DFT results

1. Hf2VS6 (space group R-3), +1.5% biaxial strain in the (0001) plane: rev-vdW-DF2 net magnetic moment μ 0.11 μB per atom